We ran r2SCAN molecular dynamics on the recoil ejection of MoCl from the surface of ML MoS2:Cl (Cl in place of S, 1.4 per nm²) (15.32 eV outward normal kick, whole MoCl moiety with shared ligands, anchored by 5 Mo-S and 2 Cl-Mo bonds, Mo 1.77 Å below the highest atom, 1.40 nm² cell, 0 K, 1 trajectory) and found that its backward pull on the MoCl unit 12.62 fs into the trajectory is 10.29 eV/Å, its backward pull on the MoCl unit 24.62 fs into the trajectory is 6.72 eV/Å, its backward pull on the MoCl unit 42.08 fs into the trajectory is 1.53 eV/Å, its backward pull on the MoCl unit 60.36 fs into the trajectory is 0.65 eV/Å, its backward pull on the MoCl unit 78.56 fs into the trajectory is 1.45 eV/Å and its backward pull on the MoCl unit 96.86 fs into the trajectory is 1.71 eV/Å.